DFT results

Mn7Al2 intermetallic in P-3m1, no. 164 by PET-OMat-S (machine-learned potential) → polycrystalline shear modulus in the Voigt-Reuss-Hill approximation 89.52 GPa, Hill Young's modulus E_H 216.2 GPa, c11 273.3 GPa, c12 65.43 GPa, c13 38.07 GPa, c33 280.3 GPa